r²SCAN+rVV10 predicts that t-phase ZrO₂ (P42/nmc) doped with 3.12% La (cation-site basis) and 1.56% H (anion-site basis) (stress-free, one quasi-random Zr31LaO63H cell) (remark: not checked against measurements) has a shortest edge of the pseudocubic cell of 5.100 Å, a middle edge of the pseudocubic cell of 5.100 Å and a longest edge of the pseudocubic cell of 5.218 Å. DFT (LDA) predicts that tetragonal (P42/nmc) HfO2 with Sc on 6.25% of the cation sites and Mo on 3.12% of the cation sites (stress-free, one quasi-random Hf29Sc2MoO64 cell) (remark: not checked against measurements) has a shortest edge of the pseudocubic cell of 5.002 Å, a middle edge of the pseudocubic cell of 5.005 Å and a longest edge of the pseudocubic cell of 5.094 Å. r²SCAN+rVV10 predicts that Sr-doped polar orthorhombic HfO₂ (Pca2₁) with Sr on 6.25% of cation sites and charge-compensating vacancies on 3.12% of O sites (clamped to the polar phase's (001) plane at +2% biaxial strain, in its own lowest orientation, one quasi-random Hf30Sr2O62 cell) (remark: not checked against measurements) has a shortest edge of the pseudocubic cell of 4.976 Å, a middle edge of the pseudocubic cell of 5.122 Å and a longest edge of the pseudocubic cell of 5.363 Å. DFT (r2SCAN) predicts that Mg-doped polar orthorhombic Hf₀.₅Zr₀.₅O₂ (Pca2₁) with Mg on 6.25% of cation sites and charge-compensating vacancies on 3.12% of O sites (clamped to the polar phase's (111) plane at -2% biaxial strain, in its own lowest orientation, one quasi-random Hf15Zr15Mg2O62 cell) (remark: not checked against measurements) has a shortest edge of the pseudocubic cell of 5.032 Å, a middle edge of the pseudocubic cell of 5.052 Å and a longest edge of the pseudocubic cell of 5.204 Å. DFT (PBEsol) gives tetragonal (P42/nmc) HfO2 with Sr on 6.25% of the cation sites and W on 6.25% of the cation sites (stress-free, one quasi-random Hf28Sr2W2O64 cell) (remark: not checked against measurements; the tetragonal cell is distorted, and is tetragonal only on average) a shortest edge of the pseudocubic cell of 5.113 Å, a middle edge of the pseudocubic cell of 5.124 Å and a longest edge of the pseudocubic cell of 5.144 Å. DFT (r2SCAN) gives t-phase ZrO₂ (space group P42/nmc) with 9.38 cation% La and 9.38 cation% V (stress-free, one quasi-random Zr26La3V3O64 cell) (remark: not checked against measurements; the tetragonal cell is distorted, and is tetragonal only on average) a shortest edge of the pseudocubic cell of 5.149 Å, a middle edge of the pseudocubic cell of 5.176 Å and a longest edge of the pseudocubic cell of 5.255 Å. r²SCAN+rVV10 predicts that the antipolar Pbca phase of ZrO₂ with 12.5% Ce substitution on the cation sublattice (clamped to the polar phase's (111) plane at +2% biaxial strain, in its own lowest orientation, one quasi-random Zr28Ce4O64 cell) (remark: not checked against measurements) has a shortest edge of the pseudocubic cell of 5.145 Å, a middle edge of the pseudocubic cell of 5.176 Å and a longest edge of the pseudocubic cell of 5.339 Å. DFT (r2SCAN) gives polar orthorhombic (Pca21) ZrO2 with La on 6.25% of the cation sites and compensating vacancies on 1.56% of the O sites (clamped to the polar phase's (001) plane at -2% biaxial strain, in its own lowest orientation, one quasi-random Zr30La2O63 cell) (remark: not checked against measurements) a shortest edge of the pseudocubic cell of 4.997 Å, a middle edge of the pseudocubic cell of 5.211 Å and a longest edge of the pseudocubic cell of 5.338 Å. DFT (PBEsol) gives antipolar orthorhombic (Pbca) HfO₂ doped with 12.5 cat.% Gd, charge-compensated by oxygen vacancies on 3.12% of the O sites (clamped to the polar phase's (001) plane at -2% biaxial strain, in its own lowest orientation, one quasi-random Hf28Gd4O62 cell) (remark: not checked against measurements) a shortest edge of the pseudocubic cell of 4.962 Å, a middle edge of the pseudocubic cell of 5.145 Å and a longest edge of the pseudocubic cell of 5.276 Å. r²SCAN+rVV10 predicts that t-phase HfO₂ (space group P42/nmc) with 3.12 cation% Mg and 6.25 cation% Ta (stress-free, one quasi-random Hf29Ta2MgO64 cell) (remark: not checked against measurements) has a shortest edge of the pseudocubic cell of 5.041 Å, a middle edge of the pseudocubic cell of 5.045 Å and a longest edge of the pseudocubic cell of 5.182 Å. DFT (LDA) gives Ti-alloyed polar Pca2₁ Hf₀.₅Zr₀.₅O₂ with Ti on 12.5% of cation sites (clamped to the polar phase's (111) plane at -2% biaxial strain, in its own lowest orientation, one quasi-random Hf14Zr14Ti4O64 cell) (remark: not checked against measurements) a shortest edge of the pseudocubic cell of 4.928 Å, a middle edge of the pseudocubic cell of 4.942 Å and a longest edge of the pseudocubic cell of 5.124 Å. DFT (LDA) gives antipolar orthorhombic (Pbca) ZrO2 with La on 6.25% of the cation sites and Nb on 6.25% of the cation sites (clamped to the polar phase's (001) plane at -2% biaxial strain, in its own lowest orientation, one quasi-random Zr28La2Nb2O64 cell) (remark: not checked against measurements) a shortest edge of the pseudocubic cell of 4.951 Å, a middle edge of the pseudocubic cell of 5.126 Å and a longest edge of the pseudocubic cell of 5.233 Å. r²SCAN+rVV10 gives antipolar Pbca-ZrO₂ with 6.25% of the host cations replaced by strontium and 6.25% by tungsten (stress-free, one quasi-random Zr28Sr2W2O64 cell) (remark: not checked against measurements) a shortest edge of the pseudocubic cell of 5.061 Å, a middle edge of the pseudocubic cell of 5.111 Å and a longest edge of the pseudocubic cell of 5.266 Å. DFT (r2SCAN) gives the antipolar Pbca phase of HfO₂ with 6.25% Sn substitution on the cation sublattice (clamped to the polar phase's (001) plane at -2% biaxial strain, in its own lowest orientation, one quasi-random Hf30Sn2O64 cell) (remark: not checked against measurements) a shortest edge of the pseudocubic cell of 4.927 Å, a middle edge of the pseudocubic cell of 5.150 Å and a longest edge of the pseudocubic cell of 5.231 Å. r²SCAN+rVV10 gives P42/nmc tetragonal ZrO₂, Eu on 12.5% of cation sites, compensating O vacancies on 3.12% of O sites (stress-free, one quasi-random Zr28Eu4O62 cell) (remark: not checked against measurements) a shortest edge of the pseudocubic cell of 5.143 Å, a middle edge of the pseudocubic cell of 5.145 Å and a longest edge of the pseudocubic cell of 5.173 Å. DFT (LDA) gives antipolar orthorhombic (Pbca) ZrO2 with Y on 12.5% of the cation sites and compensating vacancies on 3.12% of the O sites (clamped to the polar phase's (001) plane at 0% biaxial strain, in its own lowest orientation, one quasi-random Zr28Y4O62 cell) (remark: not checked against measurements) a shortest edge of the pseudocubic cell of 5.050 Å, a middle edge of the pseudocubic cell of 5.056 Å and a longest edge of the pseudocubic cell of 5.220 Å. DFT (r2SCAN) predicts that antipolar Pbca-ZrO₂ with 12.5% of the host cations replaced by aluminum and 6.25% by tungsten (stress-free, one quasi-random Zr26Al4W2O64 cell) (remark: not checked against measurements) has a shortest edge of the pseudocubic cell of 4.998 Å, a middle edge of the pseudocubic cell of 5.055 Å and a longest edge of the pseudocubic cell of 5.213 Å. r²SCAN+rVV10 predicts that Al-doped m-ZrO₂ (P21/c), 12.5 cat% Al, with 3.12% compensating O vacancies (clamped to the polar phase's (001) plane at +2% biaxial strain, in its own lowest orientation, one quasi-random Zr28Al4O62 cell) (remark: not checked against measurements) has a shortest edge of the pseudocubic cell of 5.081 Å, a middle edge of the pseudocubic cell of 5.115 Å and a longest edge of the pseudocubic cell of 5.382 Å. DFT (PBEsol) gives monoclinic (P21/c) HfO2 with Ba on 3.12% of the cation sites and Ta on 6.25% of the cation sites (stress-free, one quasi-random Hf29Ta2BaO64 cell) (remark: not checked against measurements) a shortest edge of the pseudocubic cell of 5.114 Å, a middle edge of the pseudocubic cell of 5.194 Å and a longest edge of the pseudocubic cell of 5.273 Å. DFT (LDA) gives t-phase ZrO₂ (space group P42/nmc) with 6.25 cation% Zn and 6.25 cation% Mo (stress-free, one quasi-random Zr28Zn2Mo2O64 cell) (remark: not checked against measurements; the tetragonal cell is distorted, and is tetragonal only on average) a shortest edge of the pseudocubic cell of 5.030 Å, a middle edge of the pseudocubic cell of 5.051 Å and a longest edge of the pseudocubic cell of 5.132 Å. DFT (PBEsol) predicts that t-phase Hf₀.₅Zr₀.₅O₂ (P42/nmc) doped with 12.5% Ta (cation-site basis) and 6.25% N (anion-site basis) (stress-free, one quasi-random Hf14Zr14Ta4O60N4 cell) (remark: not checked against measurements) has a shortest edge of the pseudocubic cell of 5.043 Å, a middle edge of the pseudocubic cell of 5.071 Å and a longest edge of the pseudocubic cell of 5.182 Å. r²SCAN+rVV10 gives antipolar orthorhombic (Pbca) HfO2 with Sc on 6.25% of the cation sites and compensating vacancies on 1.56% of the O sites (clamped to the polar phase's (111) plane at +1% biaxial strain, in its own lowest orientation, one quasi-random Hf30Sc2O63 cell) (remark: not checked against measurements) a shortest edge of the pseudocubic cell of 5.026 Å, a middle edge of the pseudocubic cell of 5.073 Å and a longest edge of the pseudocubic cell of 5.248 Å. DFT (PBEsol) gives anion-site S-doped P21/c monoclinic ZrO₂ at 1.56% of anion sites (stress-free, Zr32O63S cell) (remark: not checked against measurements) a shortest edge of the pseudocubic cell of 5.129 Å, a middle edge of the pseudocubic cell of 5.248 Å and a longest edge of the pseudocubic cell of 5.262 Å. DFT (r2SCAN) predicts that antipolar orthorhombic (Pbca) HfO₂ doped with 6.25 cat.% Gd, charge-compensated by oxygen vacancies on 1.56% of the O sites (clamped to the polar phase's (001) plane at -2% biaxial strain, in its own lowest orientation, one quasi-random Hf30Gd2O63 cell) (remark: not checked against measurements) has a shortest edge of the pseudocubic cell of 4.948 Å, a middle edge of the pseudocubic cell of 5.162 Å and a longest edge of the pseudocubic cell of 5.265 Å.